pristine TiN(100), reaction [C2H4S2]H* + MoO2Cl2 → [C2H4S2]MoO2Cl* + HCl at a full inhibitor layer of 1,2-ethanedithiol (bound by ethanedithiol → C2H5S2* + ½ H2; 3.4 per nm²), 1.78 nm² of surface per supercell by rev-vdW-DF2//r2SCAN+rVV10 (remark: not checked against measurements; the reference layer relaxed to a lower form) => ΔE_rxn (separated reactants → separated products) -0.10 eV
a-HfO2 (6.7 OH/nm²), reaction [C6H5FN]* + HfCl4 → Cl* + [C6H5FN]HfCl3 at a full inhibitor layer of FC6H4NH2 (bound by FC6H4NH2 + OH* → C6H5NF* + H2O; 3.3 per nm²), less one molecule per cell,, 1.19 nm² supercell, gas pressure 10 Pa by transition-state theory on r2SCAN+rVV10 (remark: not checked against measurements; from a constrained structure, not a true saddle; in the adsorbed product the ligand only bridges to the surface; one patch of a glass that a learned potential made; with estimated vibrations) => log₁₀ of the net reaction rate per surface site (s⁻¹) at 150 °C, side reactions ignored -12.3, log₁₀ of the net reaction rate per surface site (s⁻¹) at 250 °C, side reactions ignored -6.2, log₁₀ of the net reaction rate per surface site (s⁻¹) at 350 °C, side reactions ignored -2.0
bare Ru(0001) surface, reaction Ru(tmm)(CO)3 → Ru(tmm)(CO)2* + CO* (Ru(tmm)(CO)3 = tricarbonyl(trimethylenemethane)ruthenium) at a full inhibitor layer of phenol (bound by phenol → C6H5O* + ½ H2; 2.5 per nm²), less one molecule per cell,, 1.57 nm² of surface per supercell by optB88-vdW//r2SCAN+rVV10 (remark: not checked against measurements) => E_TS − E(separated reactants) -3.07 eV, activation energy from the adsorbed state 0.28 eV, shift of the transition-state energy by the inhibitor, inhibited less uninhibited surface, each at its best site 0.08 eV, reaction energy to the adsorbed products, relative to the separated reactants -3.19 eV
bare cubic TaN(100), distorted, inhibitor layer of 3-hexyne (bound by hexyne → C6H9* + ½ H2), 1.54 nm² cell by rev-vdW-DF2//r2SCAN+rVV10 (remark: r2SCAN+rVV10 missed its lab check on layers' densities and losses; its electronic state is in doubt) => maximum coverage before sites run out or added molecules gain over 1.5 eV less than the first 3.2 molecules per nm²
bare Cu(111), reaction [C3H7O]* + Hf(NMe2)4 → NMe2* + [C3H7O]Hf(NMe2)3 (Hf(NMe2)4 = tetrakis(dimethylamido)hafnium) at a full inhibitor layer of isopropanol (bound by iPrOH → C3H7O* + ½ H2; 3.4 per nm²), 1.48 nm² cell by r2SCAN+rVV10 (remark: not checked against measurements) => reaction energy to the adsorbed products, relative to the separated reactants -0.79 eV, ΔE_rxn (separated reactants → separated products) 0.01 eV
2×1 reconstruction of Si(100) with one NH2 and one H coadsorbed on each dimer and NH2 at the same end of every dimer in a row, MoCl5 adsorbed, 1.18 nm² of surface per supercell by transition-state theory on HSE06-D3(BJ)//r2SCAN+rVV10 (remark: not checked against measurements; includes a rearrangement of the surface; the adsorbed molecule has a nearly broken bond) => Arrhenius activation energy of molecular desorption at 250 °C 2.88 eV, log10 of the molecular desorption rate constant in s⁻¹ at 150 °C -16.5, log10 of the molecular desorption rate constant in s⁻¹ at 250 °C -10.0, log10 of the molecular desorption rate constant in s⁻¹ at 350 °C -5.5, log10 of the molecular desorption rate constant in s⁻¹ at 450 °C -2.3
bare W(110) surface, reaction Mo(PhEt)2 → C16H19Mo* + H* (by C-H scission; Mo(PhEt)2 = bis(ethylbenzene)molybdenum) at a full inhibitor layer of aniline (bound by aniline → C6H6N* + ½ H2; 2.7 per nm²), less one molecule per cell,, 1.48 nm² supercell, gas pressure 10 Pa by transition-state theory on optB88-vdW//r2SCAN+rVV10 (remark: not checked against measurements; crowded by its periodic images; with estimated vibrations) => lg(k/s⁻¹) for the reaction starting from the adsorbed state, 250 °C 9.4
bare Mo(110) surface, reaction C8H20NSi* → CH2* + C7H18NSi* at a full inhibitor layer of butyl(dimethylamino)dimethylsilane (bound by SiMe2(nBu)(NMe2) → SiC8H20N* + ½ H2; 2.0 per nm²), 1.54 nm² of surface per supercell by rev-vdW-DF2//r2SCAN+rVV10 (remark: r2SCAN+rVV10 missed its lab check on layers' densities and losses; an unconfirmed saddle) => kinetic barrier 0.26 eV
amorphous MoO3 with 4.1 OH/nm² (native-oxide model for Mo) after O-H* + MoOF4 → O-MoOF3* + HF, reaction MoOF3* + H2 → MoHOF2* + HF, 1.46 nm² of surface per supercell by r2SCAN+rVV10 (remark: not checked against measurements; one patch of a glass that a learned potential made; the precursor's own reaction is doubtful) => ΔE_rxn (separated reactants → separated products) 1.20 eV
4H-SiC(0001) with 1 ML of H (one atop each surface Si), reaction Si-H* + HfCp(NMe2)3 → Si-NMe2* + HfH(C5H5)(NMe2)2 (HfCp(NMe2)3 = (cyclopentadienyl)tris(dimethylamido)hafnium), 0.98 nm² supercell, gas pressure 10 Pa by transition-state theory on HSE06-D3(BJ)//r2SCAN+rVV10 (remark: r2SCAN+rVV10 missed its lab check on sticking probabilities; on the hexagonally stacked one of this polytype's two terraces; with estimated vibrations) => lg(k/s⁻¹) for the reaction starting from the adsorbed state, 250 °C -14.6
a-SiO2 (4.1 OH/nm²), trihydrido(trimethylamine)aluminium adsorbed, 1.45 nm² supercell, gas pressure 10 Pa by transition-state theory on rev-vdW-DF2//r2SCAN+rVV10 (remark: not checked against measurements; one patch of a glass that a learned potential made; the slab has a lower form) => log10 of the equilibrium fractional coverage by the intact molecule at 250 °C, ignoring reactions -2.7
a-Si3N4 (F: 4.3 nm⁻², NH: 4.3 nm⁻²), reaction RuCp2 → Ru(C5H5)* + C5H5* (opening one of the surface's Si-N bonds; RuCp2 = bis(cyclopentadienyl)ruthenium), 1.16 nm² supercell, gas pressure 10 Pa by transition-state theory on HSE06-D3(BJ)//r2SCAN+rVV10 (remark: r2SCAN+rVV10 missed its lab check on sticking probabilities; a higher saddle may lie on the way; crowded by its periodic images; its edge-sharing tetrahedra may be unusually reactive; one patch of a glass that a learned potential made; the saddle covers only part of the step; the slab has a lower form; with estimated vibrations) => lg(k/s⁻¹) for the reaction starting from the adsorbed state, 250 °C -15.3
amorphous WO3 with 4.1 OH per nm² (a model of tungsten's native oxide), bis(ethylcyclopentadienyl)ruthenium adsorbed on a full inhibitor layer of 3-hexyne (bound by hexyne + H* → C6H11*; 2.7 per nm²), less one molecule per cell,, 1.46 nm² cell, gas at 10 Pa by transition-state theory on HSE06-D3(BJ)//r2SCAN+rVV10 (remark: not checked against measurements; one patch of a glass that a learned potential made; with estimated vibrations) => log10 of the equilibrium fractional coverage by the intact molecule at 250 °C, ignoring reactions -5.3
(0001) facet of hexagonal La2O3 bearing 10.0 hydroxyl (OH) groups per square nanometer, tricarbonyl(trimethylenemethane)ruthenium adsorbed on a full inhibitor layer of aniline (bound by aniline + OH* → C6H6N* + H2O; 3.3 per nm²), 1.20 nm² of surface per supercell by transition-state theory on optB88-vdW//r2SCAN+rVV10 (remark: not checked against measurements; the slab has a lower form; the surface has many forms, and lower ones may exist; with estimated vibrations) => Arrhenius activation energy of molecular desorption at 250 °C 0.81 eV, log10 of the molecular desorption rate constant in s⁻¹ at 150 °C 7.9, log10 of the molecular desorption rate constant in s⁻¹ at 250 °C 9.8, log10 of the molecular desorption rate constant in s⁻¹ at 350 °C 11.0
a-Al2O3 (7.2 OH/nm²), reaction O-[C3H9Si]* + InCp → O-In* + [C3H9Si]C5H5 (InCp = (cyclopentadienyl)indium) at a full inhibitor layer of (dimethylamino)trimethylsilane (bound by SiMe3(NMe2) + H* → SiC3H9* + C2H7N; 2.7 per nm²), less one molecule per cell,, 1.11 nm² of surface per supercell by r2SCAN+rVV10 (remark: one patch of a glass that a learned potential made; the slab has a lower form) => d(Si–C) of the reacting pair at the TS 2.00 angstrom, d(In–O) of the reacting pair at the TS 2.12 angstrom, d(Si–O) of the reacting pair at the TS 2.16 angstrom, shortest reacting In–C distance at the TS (of 5) 2.90 angstrom, longest of 5 reacting In–C distances in the TS geometry 3.47 angstrom
AlN(0001), with NH2 on three in four of the top Al atoms and NH3 on the rest, carrying the product of N-H* + Ru(EtCp)(NC4H4) → N-Ru(EtCp)* + pyrrole, reaction Ru(EtCp)* + H2 → RuH* + EtCpH, 1.00 nm² cell, gas at 10 Pa by transition-state theory on r2SCAN+rVV10 (remark: not checked against measurements; a higher saddle may lie on the way; the polar slab has an unscreened field; the precursor's own reaction is doubtful; the product can fall back, so it assumes a further step that takes 1 s; with estimated vibrations) => log₁₀ of the net reaction rate per surface site (s⁻¹) at 150 °C, side reactions ignored -23.7, log₁₀ of the net reaction rate per surface site (s⁻¹) at 250 °C, side reactions ignored -21.4, log₁₀ of the net reaction rate per surface site (s⁻¹) at 350 °C, side reactions ignored -18.3, log₁₀ of the net reaction rate per surface site (s⁻¹) at 450 °C, side reactions ignored -14.8